HSE06@PBE run on Ba2F2ClI (space group P4mm), uniaxial strain ∥ [110]: +0.5% finished: theoretical smallest direct gap = 5.504 eV
r2SCAN run on lanthanum yttriate (space group P3m1) finished: theoretical smallest direct gap = 4.954 eV
HSE06@PBE run on GeSi4C5 (space group I-4), keeping the SnSi4C5 lattice finished: theoretical smallest direct gap = 3.001 eV
HSE03 run on TiZrSr2O6 (space group I4/m), uniaxial strain ∥ [001]: +0.5% finished: theoretical smallest direct gap = 3.954 eV
r2SCAN run on Ga4PAs2Sb (space group R3m) (remark: doubtful: the gap is so narrow that the bands may be crossed or inverted) finished: theoretical smallest direct gap = 0.029 eV
PBEsol run on SnTiCaBaO6 (space group I-4), keeping the SrCaTiSnO6 lattice finished: theoretical smallest direct gap = 2.963 eV
PBE0 run on Ge4SSe3 (space group Pm) finished: theoretical smallest direct gap = 2.312 eV
PBE0@PBE run on MgCd5S2Se4 (space group P3m1) finished: theoretical smallest direct gap = 2.412 eV